Formula  Case  Method  Remark  Result
bare W(110)  reaction Hf(NMe2)4 → C8H23HfN4* + H* (by C-H scission; Hf(NMe2)4 = tetrakis(dimethylamido)hafnium) at a full inhibitor layer of 1-octanethiol (bound by OctSH → C8H17S* + ½ H2; 6.1 per nm²), less one molecule per cell,, 1.48 nm² cell, gas at 10 Pa  transition-state theory on optB88-vdW//r2SCAN+rVV10  not checked against measurements; from a constrained structure, not a true saddle; the inhibitors move aside, over an unknown barrier; with estimated vibrations  Arrhenius activation energy of the reaction from the adsorbed state (250 °C) 5.21 eV; log10 of the rate constant of the reaction from the adsorbed state in s⁻¹ (250 °C) -41.7; log10 of the reaction probability per collision (250 °C) -54.2
bare Pt(111) slab  reaction Hf(NMe2)4 → C8H23HfN4* + H* (by C-H scission; Hf(NMe2)4 = tetrakis(dimethylamido)hafnium) at a full inhibitor layer of butylphosphonic acid (bound by BuPO3H2 → PC4H10O3* + ½ H2; 4.8 per nm²), less one molecule per cell,, in-plane cell area 1.67 nm²  optB88-vdW//r2SCAN+rVV10  not checked against measurements; other bonds change too; the reference layer relaxed to a lower form  reaction energy (from the separated reactants to the adsorbed products) -2.98 eV
amorphous Al<sub>2</sub>O<sub>3</sub> with 7.2 × 10¹⁴ F atoms/cm²  reaction Ru(tmm)(CO)3 → Ru(tmm)(CO)2* + CO (Ru(tmm)(CO)3 = tricarbonyl(trimethylenemethane)ruthenium) at a full inhibitor layer of (dimethylamino)trimethylsilane (bound by SiMe3(NMe2) → SiMe3(NMe2)*; 0.9 per nm²), in-plane cell area 1.11 nm², pressure of the gas 10 Pa  transition-state theory on optB88-vdW//r2SCAN+rVV10  not checked against measurements; one patch of a glass that a learned potential made; the slab has a lower form; with estimated vibrations  Arrhenius activation energy of the reaction from the adsorbed state (250 °C) 1.73 eV; log10 of the rate constant of the reaction from the adsorbed state in s⁻¹ (250 °C) -2.8; log10 of the reverse rate constant in s⁻¹ (250 °C) 12.9; log10 of the reaction probability per collision (250 °C) -11.0
bare TiN(100)  reaction [C6H6N]* + Ru(cymene)(chd) → [C6H6N]Ru(cymene)* + chd (Ru(cymene)(chd) = (1,3-cyclohexadiene)(p-cymene)ruthenium) at a full inhibitor layer of aniline (bound by aniline → C6H6N* + ½ H2; 4.5 per nm²), less one molecule per cell,, 1.78 nm² cell, gas at 10 Pa  transition-state theory on r2SCAN+rVV10  not checked against measurements; a spectator ligand has slipped on or left its metal; an unconfirmed saddle; its electronic state is in doubt; with estimated vibrations  Arrhenius activation energy of the reaction from the adsorbed state (250 °C) 2.61 eV; log10 of the prefactor of the reaction from the adsorbed state in s⁻¹ (250 °C) 12.6; log10 of the rate constant of the reaction from the adsorbed state in s⁻¹ (250 °C) -12.5
bare Ru(0001) slab  reaction MoO2(acac)2 → MoO2(acac)* + acac* (MoO2(acac)2 = bis(acetylacetonato)dioxomolybdenum), in-plane cell area 1.57 nm², pressure of the gas 10 Pa  transition-state theory on r2SCAN+rVV10  this method missed its lab check on sticking probabilities; a bond of the adsorbed molecule is much longer than in the gas; a higher saddle may lie on the way; an unconfirmed saddle; with estimated vibrations  log10 of the net rate per site in s⁻¹, ignoring competing reactions (150 °C) 4.2; log10 of the net rate per site in s⁻¹, ignoring competing reactions (250 °C) 4.1; log10 of the net rate per site in s⁻¹, ignoring competing reactions (350 °C) 4.0; log10 of the net rate per site in s⁻¹, ignoring competing reactions (450 °C) 3.9
amorphous HfO<sub>2</sub> with 6.7 OH/nm²  reaction O-H* + Hf(NO3)4 → O-Hf(NO3)3* + HNO3 at a full inhibitor layer of (dimethylamino)trimethylsilane (bound by SiMe3(NMe2) + H* → SiC3H9* + C2H7N; 2.5 per nm²), less one molecule per cell,, in-plane cell area 1.19 nm²  rev-vdW-DF2//r2SCAN+rVV10  not checked against measurements; one patch of a glass that a learned potential made  reaction energy (from the separated reactants to the separated products) -1.06 eV
wurtzite CoO(0001) with 5.7 bridging OH per nm² (a model of cobalt's native oxide)  reaction O-H* + HfCl4 → O-HfCl3* + HCl at a full inhibitor layer of (dimethylamino)trimethylsilane (bound by SiMe3(NMe2) + H* → SiC3H9* + C2H7N; 2.8 per nm²), less one molecule per cell,, 1.40 nm² cell, gas at 10 Pa  transition-state theory on HSE06-D3(BJ)//r2SCAN+rVV10  not checked against measurements; from a constrained structure, not a true saddle; the products lie above the transition state; with estimated vibrations  log10 of the net rate per site in s⁻¹, ignoring competing reactions (150 °C) -1.0; log10 of the net rate per site in s⁻¹, ignoring competing reactions (250 °C) 2.2; log10 of the net rate per site in s⁻¹, ignoring competing reactions (350 °C) 3.9
bare Mo(110)  reaction C3H4F3S* → C3H4F3* + S* at a full inhibitor layer of CF3C2H4SH (bound by CF3C2H4SH → C3H4SF3* + ½ H2; 5.9 per nm²), 1.54 nm² cell  optB88-vdW//r2SCAN+rVV10  r2SCAN+rVV10 missed its lab check on layers' densities and losses; the top and products are at different molecules of the layer  activation barrier 0.58 eV
bare Cu(111) versus 4H-SiC(0001), with one H on each top Si atom  initial uptake of tetrakis(ethylmethylamido)hafnium with no inhibitor, at 10 Pa precursor  transition-state theory on r2SCAN+rVV10 (no better than guessing on published processes)  this method missed its lab check on sticking probabilities; first steps on ideal surfaces, not a film's selectivity; this approach missed its lab check on selectivity; uptake on Cu(111) may be too high; uptake on H-terminated SiC may be too low  log10 of the uptake rate on Cu(111) over that on H-terminated SiC (150 °C) 24.1; log10 of the uptake rate on Cu(111) over that on H-terminated SiC (250 °C) 21.2; log10 of the uptake rate on Cu(111) over that on H-terminated SiC (350 °C) 19.2
bare Cu(111) slab  reaction HfCp(NMe2)3 → Hf(C5H5)(NMe2)2* + NMe2* (HfCp(NMe2)3 = (cyclopentadienyl)tris(dimethylamido)hafnium) at a full inhibitor layer of butanoic acid (bound by nPrCOOH → C4H7O2* + ½ H2; 6.1 per nm²), in-plane cell area 1.48 nm², pressure of the gas 10 Pa  transition-state theory on rev-vdW-DF2//r2SCAN+rVV10  not checked against measurements; a structure isn't fully relaxed; a surface atom is drawn up, over an unknown barrier; from a constrained structure, not a true saddle; its electronic state is in doubt; with estimated vibrations  log10 of the rate constant of the reaction from the adsorbed state in s⁻¹ (250 °C) -23.7
amorphous SiO<sub>2</sub> with 4.1 OH/nm²  reaction O-H* + AlHMe2 → O-AlHMe* + CH4 (AlHMe2 = hydridodimethylaluminium) at a full inhibitor layer of (dimethylamino)trimethylsilane (bound by SiMe3(NMe2) + H* → SiC3H9* + C2H7N; 2.8 per nm²), less one molecule per cell,, in-plane cell area 1.45 nm²  ωB97M-V//r2SCAN+rVV10  not checked against measurements; one patch of a glass that a learned potential made; the slab has a lower form  transition-state energy (relative to the separated reactants) -0.26 eV; activation barrier (from the adsorbed state) 0.72 eV; shift of the transition-state energy by the inhibitor (inhibited less uninhibited surface, each at its best site) 0.48 eV; reaction energy (from the separated reactants to the adsorbed products) -2.66 eV; reaction energy (from the separated reactants to the separated products) -2.45 eV
bare Rh(111) slab  reaction Hf(NMe2)4 → Hf(NMe2)3* + NMe2* (Hf(NMe2)4 = tetrakis(dimethylamido)hafnium), in-plane cell area 0.99 nm², pressure of the gas 10 Pa  transition-state theory on r2SCAN+rVV10  this method missed its lab check on sticking probabilities; crowded by its periodic images; r2SCAN+rVV10's magnetism here may be an artefact; with estimated vibrations  log10 of the prefactor of the reaction from the adsorbed state in s⁻¹ (250 °C) 13.0; log10 of the rate constant of the reaction from the adsorbed state in s⁻¹ (250 °C) 5.5